Relaxed structures from a DFT study of the aqueous cleavage of the Mo-O bond of MoO2(OH)-OMoO2OH (a cluster model of MoO3) by HF2⁻ with NH4⁺; 3 further explicit waters, its parts already together

They can include metastable forms and fragments. Learned potentials proposed many of the starting structures.

An intermediate (2 F, 13 H, 2 Mo, 1 N and 10 O atoms, singlet), relaxed in B3LYP-D4 in a continuum of water:
28
pbc="F F F"
O 1.513 1.9 1.204
Mo 2.279 0.447 0.521
O 2.416 -0.771 1.747
O 3.85 0.856 -0.05
O 1.243 -0.226 -0.872
Mo 0.243 -0.548 -2.454
O 1.176 -1.763 -3.193
O 0.612 0.857 -3.339
O -0.719 -2.138 -1.05
F -0.134 1.905 2.979
F -1.444 -0.952 -3.292
N -1.552 -0.169 1.561
O 0.201 -2.425 1.468
O -0.295 3.05 -0.584
O -1.299 0.688 -1.184
H 0.576 1.919 2.259
H -0.303 -2.324 -0.168
H -0.955 1.617 -1.004
H -2.522 -0.349 1.84
H -1.523 0.132 0.566
H -1.152 0.575 2.157
H -0.989 -1.038 1.662
H 0.19 -3.263 1.953
H -0.897 -2.997 -1.462
H 0.163 3.453 -1.337
H 0.421 2.761 0.027
H 1.063 -1.993 1.663
H -2.16 0.793 -1.618

The products' complex (2 F, 13 H, 2 Mo, 1 N and 10 O atoms, singlet), relaxed in B3LYP-D4 in a continuum of water:
28
pbc="F F F"
O -0.797 2.32 2.628
Mo -0.984 1.01 1.554
O -1.238 1.609 -0.191
O -2.354 0.084 2.002
O 0.545 -0.026 1.607
Mo 2.98 0.853 0.444
O 4.435 1.533 -0.155
O 2.164 0.133 -0.944
O 3.44 -0.347 1.577
F 1.225 -1.918 -1.687
F 2.06 2.365 1.178
N -1.455 -0.848 -1.787
O 0.332 3.614 -0.736
O -2.411 -2.292 0.473
O 0.311 -2.471 0.904
H 1.662 -1.028 -1.365
H -3.109 -2.952 0.602
H 0.677 -2.476 -0.003
H -1.944 -1.445 -1.087
H -1.361 0.105 -1.389
H -1.984 -0.814 -2.663
H 0.476 -1.029 1.347
H 1.051 3.385 -0.117
H -0.675 2.405 -0.488
H -0.514 -1.242 -1.953
H 0.74 3.585 -1.616
H -2.608 -1.554 1.086
H -0.663 -2.559 0.778

The products' complex (2 F, 13 H, 2 Mo, 1 N and 10 O atoms, singlet), relaxed in B3LYP-D4 in a continuum of water:
28
pbc="F F F"
O -2.021 0.325 -0.959
Mo -1.499 0.414 0.681
O -2.845 1.088 1.773
O -0.087 1.441 0.777
O -1.013 -1.206 1.21
Mo 3.022 -0.963 -0.13
O 3.78 -2.1 0.889
O 3.634 -1.284 -1.687
O 1.293 -1.699 -0.364
F 0.333 -1.829 3.146
F 4.149 0.549 0.289
N 0.042 -0.38 -2.827
O -5.199 1.777 0.828
O 2.049 -0.057 1.805
O 1.858 0.911 -1.037
H -0.265 -1.591 2.378
H 1.331 0.581 1.597
H 0.549 -1.588 0.267
H -0.073 -0.056 -3.793
H -0.816 -0.182 -2.275
H 0.83 0.113 -2.363
H 2.425 1.674 -1.231
H -5.124 2.531 0.22
H -3.747 1.345 1.399
H 0.226 -1.389 -2.818
H -5.592 1.068 0.293
H 1.62 -0.733 2.368
H 1.141 1.241 -0.436

The reactants' complex (2 F, 13 H, 2 Mo, 1 N and 10 O atoms, singlet), relaxed in B3LYP-D4 in a continuum of water:
28
pbc="F F F"
O -0.709 1.898 2.475
Mo 0.006 0.324 2.441
O -1.171 -0.83 1.808
O 0.444 -0.126 4.038
O 1.559 0.362 1.34
Mo 2.377 -0.394 -0.151
O 1.887 0.446 -1.562
O 4.067 -0.251 -0.002
O 1.975 -2.181 -0.293
F -1.317 -3.246 1.544
F 2.326 3.712 0.318
N -1.904 -0.558 -0.935
O -0.525 1.737 -1.863
O -0.353 -3.026 -1.032
O -0.097 3.446 0.223
H -1.257 -2.258 1.705
H 1.077 -2.52 -0.646
H 1.326 3.591 0.281
H -2.895 -0.616 -1.187
H -1.798 -0.526 0.098
H -1.408 -1.406 -1.263
H -1.476 0.296 -1.352
H -0.691 2.119 -2.739
H 0.364 1.321 -1.911
H -0.746 -3.321 -0.182
H -0.37 -3.796 -1.621
H -0.38 2.938 1.016
H -0.311 2.864 -0.549

The reactants' complex (2 F, 13 H, 2 Mo, 1 N and 10 O atoms, singlet), relaxed in B3LYP-D4 in a continuum of water:
28
pbc="F F F"
O 2.144 -0.529 2.554
Mo 0.652 0.27 2.36
O -0.378 -0.872 3.517
O 0.771 1.695 3.286
O 0.938 1.058 0.596
Mo 0.262 2.138 -0.743
O -1.157 2.922 -0.144
O -0.177 1.137 -2.171
O 1.438 3.314 -1.188
F 1.389 -0.205 -3.431
F -2.384 -1.014 0.117
N 2.341 -1.191 -0.904
O -2.422 -0.124 -2.062
O 0.097 -1.516 0.814
O -1.575 0.836 1.844
H -2.421 -0.578 -1.014
H -2.426 -0.84 -2.721
H 0.728 0.39 -2.941
H 2.071 -0.917 -1.866
H 2.868 -0.425 -0.472
H 2.925 -2.033 -0.936
H 1.486 -1.368 -0.333
H -1.295 -0.594 3.676
H -1.54 0.379 -2.167
H -0.827 -1.419 0.467
H 0.115 -2.374 1.268
H -1.993 0.176 1.238
H -1.632 1.684 1.359
